Calculated properties

formula; symmetry; system; method; D(E) averaged from about 0.4 eV below to about 0.4 eV above EF [states/eV per atom]
Ti₂HfCN₂; I4/mmm; Pb_{Ti}, 1 out of 10; DFT (PBE); 0.366